{"formula": "YbCoH4", "sg": "Cmcm", "xc": "DFT (r2SCAN)", "nearest neighbours (Co–H) [Å]": 1.60, "nearest neighbours (Yb–H) [Å]": 2.26}
{"formula": "Ti2Co3Ir3", "sg": "Pmmm, no. 47", "xc": "DFT (r2SCAN)", "nearest neighbours (Co–Ir) [Å]": 2.61, "nearest neighbours (Ti–Co) [Å]": 2.62, "nearest neighbours (Ti–Ir) [Å]": 2.62}
{"formula": "Cs3Sn2Br5Cl2", "sg": "I4/mmm, no. 139", "xc": "r²SCAN+rVV10", "nearest neighbours (Sn–Cl) [Å]": 2.72, "nearest neighbours (Sn–Br) [Å]": 2.89, "nearest neighbours (Cs–Cl) [Å]": 3.37, "nearest neighbours (Cs–Br) [Å]": 3.74}
{"formula": "Pd12Ga3Sn", "sg": "P4/mmm, no. 123", "xc": "DFT (r2SCAN)", "nearest neighbours (Pd–Ga) [Å]": 2.73, "nearest neighbours (Pd–Pd) [Å]": 2.73, "nearest neighbours (Pd–Sn) [Å]": 2.78}
{"formula": "SrYCuSi3", "sg": "Fmmm, no. 69", "xc": "DFT (r2SCAN)", "nearest neighbours (Cu–Si) [Å]": 2.28, "nearest neighbours (Si–Si) [Å]": 2.32, "nearest neighbours (Y–Si) [Å]": 3.11, "nearest neighbours (Sr–Cu) [Å]": 3.18}
{"formula": "Cu2AuAlSe4", "sg": "I-42m, no. 121", "xc": "DFT (r2SCAN)", "nearest neighbours (Cu–Se) [Å]": 2.39, "nearest neighbours (Al–Se) [Å]": 2.40, "nearest neighbours (Au–Se) [Å]": 2.56}
{"formula": "LaAu2GaSi", "sg": "P4/nmm, no. 129", "xc": "DFT (r2SCAN)", "nearest neighbours (Au–Si) [Å]": 2.44, "nearest neighbours (Au–Ga) [Å]": 2.61, "nearest neighbours (La–Si) [Å]": 3.32}
{"formula": "CaAlC", "sg": "R-3m", "xc": "r²SCAN+rVV10", "nearest neighbours (Al–C) [Å]": 2.08, "nearest neighbours (Ca–C) [Å]": 2.69}
{"formula": "BaSrPt2", "sg": "Amm2, no. 38", "xc": "DFT (r2SCAN)", "nearest neighbours (Pt–Pt) [Å]": 2.79, "nearest neighbours (Sr–Pt) [Å]": 3.18, "nearest neighbours (Ba–Pt) [Å]": 3.22}
{"formula": "Rb3ZnF6", "sg": "I4/m", "xc": "DFT (r2SCAN)", "nearest neighbours (Zn–F) [Å]": 1.89, "nearest neighbours (Rb–F) [Å]": 2.67}
{"formula": "Sr3AuIn3Ge2", "sg": "P-62m", "xc": "DFT (r2SCAN)", "nearest neighbours (In–Ge) [Å]": 2.94, "nearest neighbours (Au–In) [Å]": 2.98, "nearest neighbours (Sr–Au) [Å]": 3.18}
{"formula": "Th3CmO8", "sg": "R-3m, no. 166", "xc": "DFT (r2SCAN)", "nearest neighbours (Cm–O) [Å]": 2.35, "nearest neighbours (Th–O) [Å]": 2.41}